First-principles data

Calculations on the ligand redistribution B(CH$_{3}$)$_{3}$(g) + Zn(C$_{2}$H$_{5}$)$_{2}$(g) → B(CH$_{2}$CH$_{3}$)(CH$_{3}$)$_{2}$(g) + Zn(C$_{2}$H$_{5}$)(CH$_{3}$)(g) with ωB97M-V//ωB97X-D3(BJ) yield a κ$_{Eckart}$ (highest TS, 100 °C) of 1, a κ$_{Eckart}$ (highest TS, 200 °C) of 1, a κ$_{Eckart}$ (highest TS, 300 °C) of 1 and a κ$_{Eckart}$ (highest TS, 400 °C) of 1.

With ωB97M-V//ωB97X-D3(BJ), we obtain for the gas-phase ligand exchange ZrCl4 + SiH2Cl2 → ZrHCl3 + SiHCl3 a κ$_{Eckart}$ (highest TS, 100 °C) of 1, a κ$_{Eckart}$ (highest TS, 200 °C) of 1, a κ$_{Eckart}$ (highest TS, 300 °C) of 1 and a κ$_{Eckart}$ (highest TS, 400 °C) of 1.

Calculations on the gas-phase abstraction Ru(cymene)(chd) + H → Ru(cyclo[C(C(CH3)2)CHCHC(CH3)CHCH])(chd) + H2 (chd: 1,3-cyclohexadiene, cymene: p-cymene) with ωB97M-V//ωB97X-D3(BJ) yield a κ$_{Eckart}$ (highest TS, 100 °C) of 2.7, a κ$_{Eckart}$ (highest TS, 200 °C) of 1.9, a κ$_{Eckart}$ (highest TS, 300 °C) of 1.5 and a κ$_{Eckart}$ (highest TS, 400 °C) of 1.4.

With ωB97M-V//ωB97X-D3(BJ), we obtain for the gas-phase oxidative addition Ir(C2H4)Cp + CH3CH2I → Ir(C2H4)(C2H5)CpI a κ$_{Eckart}$ (highest TS, 100 °C) of 1.1, a κ$_{Eckart}$ (highest TS, 200 °C) of 1.1, a κ$_{Eckart}$ (highest TS, 300 °C) of 1.1 and a κ$_{Eckart}$ (highest TS, 400 °C) of 1.

With ωB97M-V//ωB97X-D3(BJ), we obtain for the ligand redistribution MoOCl$_{4}$(g) + SiH$_{2}$Cl$_{2}$(g) → MoH(O)Cl$_{3}$(g) + SiHCl$_{3}$(g) a κ$_{Eckart}$ (highest TS, 100 °C) of 1, a κ$_{Eckart}$ (highest TS, 200 °C) of 1, a κ$_{Eckart}$ (highest TS, 300 °C) of 1 and a κ$_{Eckart}$ (highest TS, 400 °C) of 1.

Calculations on the gas-phase oxidative addition Co(CO)2(NO) + NH3 → CoH(NH2)(CO)2(NO) with ωB97M-V//ωB97X-D3(BJ) (remark: spin-contaminated) yield a κ$_{Eckart}$ (highest TS, 100 °C) of 1.3, a κ$_{Eckart}$ (highest TS, 200 °C) of 1.2, a κ$_{Eckart}$ (highest TS, 300 °C) of 1.1 and a κ$_{Eckart}$ (highest TS, 400 °C) of 1.1.

With ωB97M-V//ωB97X-D3(BJ), we obtain for the gas-phase ligand-exchange pathway from Cu(acac)2 + AlH$_{3}$ to CuH(acac) + AlH$_{2}$(acac) (acac: acetylacetonate) a κ$_{Eckart}$ (highest TS, 100 °C) of 1, a κ$_{Eckart}$ (highest TS, 200 °C) of 1, a κ$_{Eckart}$ (highest TS, 300 °C) of 1 and a κ$_{Eckart}$ (highest TS, 400 °C) of 1.

With ωB97M-V//ωB97X-D3(BJ), we obtain for the gas-phase abstraction Ir(acac)(cod) + H → Ir(cyclo[CH2CH2CHCHCH2CHCHCH])(acac) + H2 (acac: acetylacetonate, cod: 1,5-cyclooctadiene) a κ$_{Eckart}$ (highest TS, 100 °C) of 3.1, a κ$_{Eckart}$ (highest TS, 200 °C) of 2, a κ$_{Eckart}$ (highest TS, 300 °C) of 1.6 and a κ$_{Eckart}$ (highest TS, 400 °C) of 1.4.

With ωB97M-V//ωB97X-D3(BJ), we obtain for the gas-phase silylation ZrCl4 + SiH2Cl2 → Zr(SiHCl2)Cl3 + HCl a κ$_{Eckart}$ (highest TS, 100 °C) of 1.1, a κ$_{Eckart}$ (highest TS, 200 °C) of 1.1, a κ$_{Eckart}$ (highest TS, 300 °C) of 1 and a κ$_{Eckart}$ (highest TS, 400 °C) of 1.

With ωB97M-V//ωB97X-D3(BJ), we obtain for the gas-phase reaction Al(CH3)3 + cyclo[OSiH2OSiH2] → Al(OSiH2OSiH2CH3)(CH3)2 (second reactant: a molecular model of a siloxane ring of two Si; surface modeled: silica) a κ$_{Eckart}$ (highest TS, 100 °C) of 1, a κ$_{Eckart}$ (highest TS, 200 °C) of 1, a κ$_{Eckart}$ (highest TS, 300 °C) of 1 and a κ$_{Eckart}$ (highest TS, 400 °C) of 1.

Calculations on the gas-phase proton-transfer reaction Rh(CH$_{2}$CHCH$_{2}$)(CO)$_{2}$ + N$_{2}$H$_{4}$ → Rh(NH$_{2}$NH)(CO)$_{2}$ + CH$_{3}$CHCH$_{2}$ with ωB97M-V//ωB97X-D3(BJ) yield a κ$_{Eckart}$ (highest TS, 100 °C) of 2.4, a κ$_{Eckart}$ (highest TS, 200 °C) of 1.7, a κ$_{Eckart}$ (highest TS, 300 °C) of 1.4 and a κ$_{Eckart}$ (highest TS, 400 °C) of 1.3.

With ωB97M-V//ωB97X-D3(BJ), we obtain for the gas-phase ligand exchange Ir(acac)(CO)2 + Al(CH3)3 → Ir(CH3)(CO)2 + Al(acac)(CH3)2 (acac: acetylacetonate) a κ$_{Eckart}$ (highest TS, 100 °C) of 1, a κ$_{Eckart}$ (highest TS, 200 °C) of 1, a κ$_{Eckart}$ (highest TS, 300 °C) of 1 and a κ$_{Eckart}$ (highest TS, 400 °C) of 1.

Calculations on the gas-phase addition MoO2Cl2 + N2H4 → MoO(NH2NH)(OH)Cl2 with ωB97M-V//ωB97X-D3(BJ) yield a κ$_{Eckart}$ (highest TS, 100 °C) of 5.9, a κ$_{Eckart}$ (highest TS, 200 °C) of 2.7, a κ$_{Eckart}$ (highest TS, 300 °C) of 1.9 and a κ$_{Eckart}$ (highest TS, 400 °C) of 1.6.

Calculations on the gas-phase reaction MoF6 + Si(NH2)4 → Mo(NHSi(NH2)3)F5 + HF (second reactant: a molecular model of an amino group; surface modeled: silicon nitride) with ωB97M-V//ωB97X-D3(BJ) yield a κ$_{Eckart}$ (highest TS, 100 °C) of 1.1, a κ$_{Eckart}$ (highest TS, 200 °C) of 1.1, a κ$_{Eckart}$ (highest TS, 300 °C) of 1 and a κ$_{Eckart}$ (highest TS, 400 °C) of 1.

Calculations on the gas-phase ligand exchange BBr3 + SiH3N(CH3)2 → BBr2N(CH3)2 + SiH3Br with ωB97M-V//ωB97X-D3(BJ) yield a κ$_{Eckart}$ (highest TS, 100 °C) of 1, a κ$_{Eckart}$ (highest TS, 200 °C) of 1, a κ$_{Eckart}$ (highest TS, 300 °C) of 1 and a κ$_{Eckart}$ (highest TS, 400 °C) of 1.

With ωB97M-V//ωB97X-D3(BJ), we obtain for the ligand redistribution Ta(CH$_{3}$)$_{3}$Cl$_{2}$(g) + Si$_{2}$H$_{6}$(g) → TaH(CH$_{3}$)$_{3}$Cl(g) + SiH$_{3}$SiH$_{2}$Cl(g) a κ$_{Eckart}$ (highest TS, 100 °C) of 1, a κ$_{Eckart}$ (highest TS, 200 °C) of 1, a κ$_{Eckart}$ (highest TS, 300 °C) of 1 and a κ$_{Eckart}$ (highest TS, 400 °C) of 1.

With ωB97M-V//ωB97X-D3(BJ), we obtain for the gas-phase protolysis SiH3N(CH3)2 + HCOOH → SiH2(N(CH3)2)(OCHO) + H2 a κ$_{Eckart}$ (highest TS, 100 °C) of 1.5, a κ$_{Eckart}$ (highest TS, 200 °C) of 1.3, a κ$_{Eckart}$ (highest TS, 300 °C) of 1.2 and a κ$_{Eckart}$ (highest TS, 400 °C) of 1.1.

Calculations on the ligand redistribution MoF$_{5}$(g) + BH$_{3}$(g) → MoHF$_{4}$(g) + BH$_{2}$F(g) with ωB97M-V//ωB97X-D3(BJ) yield a κ$_{Eckart}$ (highest TS, 100 °C) of 1, a κ$_{Eckart}$ (highest TS, 200 °C) of 1, a κ$_{Eckart}$ (highest TS, 300 °C) of 1 and a κ$_{Eckart}$ (highest TS, 400 °C) of 1.

With ωB97M-V//ωB97X-D3(BJ), we obtain for the ligand redistribution Rh(CH$_{2}$CHCH$_{2}$)$_{3}$(g) + Si$_{2}$H$_{6}$(g) → RhH(CH$_{2}$CHCH$_{2}$)$_{2}$(g) + CH$_{2}$CHCH$_{2}$SiH$_{2}$SiH$_{3}$(g) a κ$_{Eckart}$ (highest TS, 100 °C) of 1, a κ$_{Eckart}$ (highest TS, 200 °C) of 1, a κ$_{Eckart}$ (highest TS, 300 °C) of 1 and a κ$_{Eckart}$ (highest TS, 400 °C) of 1.

Calculations on the gas-phase abstraction Rh(acac)(cod) + H → Rh(CH3C(O)CHC(CH2)O)(cod) + H2 (acac: acetylacetonate, cod: 1,5-cyclooctadiene) with ωB97M-V//ωB97X-D3(BJ) yield a κ$_{Eckart}$ (highest TS, 100 °C) of 4.6, a κ$_{Eckart}$ (highest TS, 200 °C) of 2.5, a κ$_{Eckart}$ (highest TS, 300 °C) of 1.9 and a κ$_{Eckart}$ (highest TS, 400 °C) of 1.6.

Calculations on the gas-phase abstraction reaction of H atoms with ReCl$_{5}$ to give ReCl$_{4}$ and HCl with ωB97M-V//ωB97X-D3(BJ) yield a κ$_{Eckart}$ (highest TS, 100 °C) of 990, a κ$_{Eckart}$ (highest TS, 200 °C) of 120, a κ$_{Eckart}$ (highest TS, 300 °C) of 34 and a κ$_{Eckart}$ (highest TS, 400 °C) of 15.

With ωB97M-V//ωB97X-D3(BJ), we obtain for the gas-phase ligand exchange Ir(EtCp)(cod) + Al(CH3)3 → Ir(CH3)(cod) + Al(EtCp)(CH3)2 (cod: 1,5-cyclooctadiene) a κ$_{Eckart}$ (highest TS, 100 °C) of 1, a κ$_{Eckart}$ (highest TS, 200 °C) of 1, a κ$_{Eckart}$ (highest TS, 300 °C) of 1 and a κ$_{Eckart}$ (highest TS, 400 °C) of 1.

Calculations on the gas-phase protolysis SiH3N(CH3)2 + N2H4 → SiH2(N(CH3)2)(NHNH2) + H2 with ωB97M-V//ωB97X-D3(BJ) yield a κ$_{Eckart}$ (highest TS, 100 °C) of 5.2, a κ$_{Eckart}$ (highest TS, 200 °C) of 2.5, a κ$_{Eckart}$ (highest TS, 300 °C) of 1.8 and a κ$_{Eckart}$ (highest TS, 400 °C) of 1.5.

Calculations on the gas-phase proton-transfer reaction TaBr$_{5}$ + CH$_{3}$OH → Ta(CH$_{3}$O)Br$_{4}$ + HBr with ωB97M-V//ωB97X-D3(BJ) yield a κ$_{Eckart}$ (highest TS, 100 °C) of 1, a κ$_{Eckart}$ (highest TS, 200 °C) of 1, a κ$_{Eckart}$ (highest TS, 300 °C) of 1 and a κ$_{Eckart}$ (highest TS, 400 °C) of 1.